rhombohedral Sb2Te3
functional: PBE
formation energy: -0.13 eV/atom
expt.: formation enthalpy = -13.9 kcal/mol (298 K, EMF)

Ni6Zn2B (space group P-3m1)
functional: r2SCAN
theoretical band gap: 0.00 eV